We ran HSE06 on As migration by the interstitial mechanism in wurtzite BeO (P63mc) (path: the lowest for long-range travel, charge -1) (remark: not checked against measurements) and found that its migration barrier is 1.06 eV.
We ran RPBE on Zr_ad on the Al-terminated (0001) surface of Zr4Al3 (P6/mmm) (bulk-truncated surface, most stable termination) (remark: the same calculation in r2SCAN missed its lab check on pure metals' adatoms; may include the magnetism of the slab's underside; uses lower magnetic states in which it wasn't relaxed) and found that its migration barrier is 1.74 eV and its diffusion activation energy Q = E_f + Em, stoichiometric crystal at 300 °C is 2.37 eV.
We ran RPBE on diffusion of the Ni self-interstitial along the metastable form of the coincidence interface of Si-terminated NiSi2(111) with N-terminated TiN(111) (lattices matched 7:12 by surface cells, in-plane rotation 10.9°, TiN lattice strained to fit by -2.8% and -2.8%) (remark: the same calculation in r2SCAN missed its lab check; an idealized interface; the defect's lowest form includes an antisite, and might come apart; the clean interface may be only metastable) and found that its barrier height for diffusive migration along [-101] is 1.46 eV and its barrier height for diffusive migration along [1-21] is 1.46 eV.
When cobalt diffusing by the vacancy mechanism in Mo2N (I4_1/amd) (substitutional on the Mo site, paired with V_Mo) is calculated with HSE06 on r2SCAN geometries (remark: not checked against measurements; the host's order may not be its lowest; the perfect host can distort, which makes this less sure; a lower path may be missing; a hybrid on so coarse a k-mesh is unreliable in a metal; activation energies built on it missed their lab check), the migration barrier in all three dimensions is 2.98 eV.